Within PET-OMat-S (machine-learned potential), Fe2Si8As3P5 [P1] (P1 order with 53% unlike pairs) is found to have a relative energy taking the P1 atomic ordering with 58% unlike-species pairs as zero of -3.582 meV per atom.

Within r2SCAN+SOC, Rh8Al5Ga3 [#146] (remark: doubtful: it includes the strain energy of another functional's geometry) is found to have a relative energy taking the P1 atomic ordering with 58% unlike-species pairs as zero of -0.778 meV per atom.